{"formula": "wurtzite ZnO", "sg": "P63mc", "case": "Ag on Zn's site next to Sn on Zn's site, charge +2, spin 1/2, about C1 symmetry, nucleus: Zn with 4 O at 1.94 to 2.00 Å, 3.05 Å from the atom with the most spin", "xc": "HSE06 hybrid DFT", "Voronoi atomic spin population ρ [electrons]": 0.009, "s contribution to the site's PAW-sphere spin magnetisation [electrons]": -0.002, "p contribution to the site's PAW-sphere spin magnetisation [electrons]": -0.001, "d-projected spin magnetization within the atom's PAW sphere [electrons]": 0.010}
{"formula": "rutile (TiO₂)", "case": "osmium atom occupying a titanium lattice site, overall spin moment 1 μB when the defect charge is -1, 0 μB when it is -2", "xc": "DD-r2SCAN", "remark": "the spin is unsure; depends on the cell's size", "configuration-coordinate difference ΔQ between the q = -1 and q = -2 equilibrium geometries [amu^½ Å]": 2.69, "max. atomic displacement, -1/-2 [Å]": 0.12}
{"formula": "Cl-covered In₀.₅Ga₀.₅As(110) at a coverage of 2.7 Cl atoms/nm², starting from the clean surface", "case": "cell area 1.46 nm²", "xc": "r2SCAN+rVV10", "remark": "a rebuilt layer, which a real surface needn't reach; from a provisional projection; the alloy is an ordered stand-in", "avg. Cl–In ICOHP, added Cl bonded to 1 Ga and 1 In [eV]": -3.43, "mean Cl–In ICOBI bond order of added Cl atoms bonded to 1 Ga and 1 In": 0.50, "mean Cl–Ga bond ICOHP for added Cl coordinated by 1 Ga and 1 In atoms [eV]": -4.31, "average ICOBI bond order of the Cl–Ga bonds of added Cl bonded to 1 Ga and 1 In": 0.58}
{"formula": "ligand-exchange intermediate for BBr₃(g) + BCl₃(g) → BBr₂Cl(g) + BBrCl₂(g)", "case": "total spin 0, having both the existing and the new bonds", "xc": "ωB97X-D3(BJ)", "boron–bromine distance for the bond that the reaction forms [Å]": 2.13, "Mayer bond order for the boron–bromine bond established in the course of the reaction": 0.81}